| Formula | Symmetry | Case | Theory | Remark | Result |
|---|---|---|---|---|---|
| Au8Cu3 | C2/m | neutral Cu vacancy (next to 12 Au), 33-atom cell, Cu-rich | HSE | doubtful: it includes the strain energy of another functional's geometry | formation enthalpy 0.7 eV |
| (100) tetragonal InMg$_2$NaSe$_4$ surface | I-42m, no. 121 | 15.6 Å slab | HISS | doubtful: it includes the strain energy of another functional's geometry | surface energy 0.6 J m-2 |
| rhombohedral ZnMg$_5$O$_6$ | R32, no. 155 | substitutional H impurity at the O site ($\mathrm{H_{O}}$) (site 1 of 3), 1 out of 24 | r2SCAN+rVV10 | - | substitution energy E$_{sub}$ 7.0 eV |
| monoclinic Ni$_{16}$Cu$_2$Al$_{27}$ | Cm, no. 8 | middle impurity pair | r²SCAN | - | shortest Cu–Cu distance 4.011 Å |
| AgSnCl3 | R-3 | - | r²SCAN | - | formation energy per atom -0.9 eV per atom |
| monoclinic Cr$_3$Ca$_2$O$_8$ | C2/m, no. 12 | neutral Ca vacancy ($\mathrm{V_{Ca}}$), 26-site supercell | GGA-PBEsol | - | electronic density of states near the Fermi level (within about 0.4 eV) 0.393 states/eV per atom; spin polarization P close to the Fermi level 99.73 %; M$_{tot}$ per cell 10 μB; largest single-site spin moment (m$_{max}$) 1.713 μB |
| tetragonal Pt$_8$Co | I4/mmm, no. 139 | - | OFR2 | - | net spin moment 0.4 μ_B/atom |
| (010) monoclinic Ga$_2$BP$_3$ surface | Cm, no. 8 | 16.3 Å slab | GGA-PBEsol | - | ionisation energy 5.1 eV |
| tetragonal NbTa$_2$TiC$_4$ | P4/mmm, no. 123 | neutral antisite Ta on the Nb sublattice ($\mathrm{Ta_{Nb}}$), 32-site supercell | r²SCAN | - | mean outward NN displacement Δr around the defect -0.015 Å; largest displacement of a host atom 0.017 Å |
| CV$_2$ | - | slab cut parallel to the (110) plane, t ≈ 7 Å, outermost V atoms replaced with Ti | GGA-PBEsol | - | mean NN distance 1.985 Å; thickness between the outermost atoms 6.116 Å; nearest-neighbor distance between a substituted site and the rest of the film 2.002 Å |
| stannite-type SnCdCu$_2$Se$_4$ | - | substitutional Ni impurity at the Cu site ($\mathrm{Ni_{Cu}}$), 1 out of 8 | r2SCAN+rVV10 | - | M$_{tot}$ per cell 1.074 μB; largest single-site spin moment (m$_{max}$) 0.889 μB |
| monoclinic AuScBaTe$_3$ | P2$_1$/m, no. 11 | - | r2SCAN+SOC | - | calculated E$_{gap}$ 0.3 eV |
| (110) tetragonal NbZrO$_4$ surface | I4$_1$md, no. 109 | 9.6 Å slab | r²SCAN | - | surface energy 1.1 J m-2 |
| tetragonal RhLaAsO | P4/nmm, no. 129 | neutral As vacancy ($\mathrm{V_{As}}$), 32-atom host supercell, chemical potentials taken from the elemental phases | GGA-PBEsol | - | formation enthalpy 2.1 eV |
| monoclinic La$_4$N$_2$Se$_3$ | C2/c, no. 15 | substitutional Sb impurity at the Se site ($\mathrm{Sb_{Se}}$) (14-fold site), 1 out of 12 | AM05 | - | M$_{tot}$ per cell 1 μB; largest single-site spin moment (m$_{max}$) 0.494 μB |
| (010) orthorhombic Hg$_3$S$_2$Se surface | Cmc2$_1$, no. 36 | 7.3 Å slab | HSE | - | ionisation energy 6.0 eV |